r2SCAN+rVV10 predicts that CaCm2Te4 (P2/m, no. 10) has an electrons per atom (filled shells, Cm 6d) of 2.0, an electrons per atom (filled shells, Cm 5f) of 7.1, a band centre from the valence band top (filled shells, Cm 5f) of -3.26 eV, an electrons per atom (filled shells, Te 5s) of 1.7, a band centre from the valence band top (filled shells, Te 5s) of -10.33 eV and an electrons per atom (filled shells, Te 5p) of 4.7.